BaSrZn2O2Se2 [P3m1, #156], lithium incorporated on the zinc sublattice (LiZn), 1c site (2/3, 1/3, 0.77); r2SCAN with HSE06 band edges (remark: further charges may be stable); E(0/−1) - E_VBM 0.67 eV; E_CBM - E(0/−1) 2.47 eV
BN [F-43m, #216], K_i diffusion, zinc-blende, q=+1; HSE06; 3D migration barrier 1.53 eV